Calculated properties

Boltzmann equation in r2SCAN run on ZrSn3O8 [Pmn21, no. 31] finished: off-diagonal share of the lattice thermal conductivity at 300 K from r2SCAN Boltzmann transport = 4.00 %, max-to-min anisotropy ratio of the phonon thermal conductivity at 300 K from r²SCAN BTE calculations = 1.57, smallest principal value of the lattice thermal conductivity tensor at 300 K from the Boltzmann transport equation with r²SCAN = 20.28 W m⁻¹ K⁻¹, r2SCAN BTE mode-averaged phonon linewidth normalized by frequency at 300 K = 1.00 %, mean phonon thermal conductivity at 300 K calculated with the r2SCAN functional = 24.6 W m⁻¹ K⁻¹